α-manganese(II) telluride [P6_3/mmc]; r²SCAN+rVV10; principal component of the electric field gradient at the manganese site: -0.39 ×10²¹ V/m²; asymmetry parameter η of the Mn EFG tensor: 0.00; modulus of the manganese nuclear quadrupole coupling e²Qq/h: 3.10 MHz; highest-frequency Mn NQR line: 0.929 MHz; principal component of the electric field gradient at the tellurium site: -4.04 ×10²¹ V/m²; asymmetry parameter η of the Te EFG tensor: 0.00
Ca6In2NSe [Fm-3m]; r²SCAN+rVV10; rate of change of the band gap with pressure: -3.9 meV/GPa; theoretical change in band gap per unit volumetric strain: 0.17 eV; theoretical dE_g^dir/d ln V: 0.17 eV; volume dependence of the magnetic moment, ∂ln m/∂ln V: 0.36; B: 43.1 GPa
V3LaBa3O12 [Cm]; DFT (r2SCAN); ⟨V_Bader⟩(Ba): 22.6 Å3; ⟨V_Bader⟩(La): 19.7 Å3; ⟨V_Bader⟩(V): 7.4 Å3; ⟨V_Bader⟩(O): 15.3 Å3
BaCmCl5 [C2/c]; r²SCAN+rVV10; mean atoms-in-molecules (AIM) charge on Ba: 1.64 e; mean net atomic charge of curium from Bader analysis: 2.08 e; mean atoms-in-molecules (AIM) charge on Cl: -0.74 e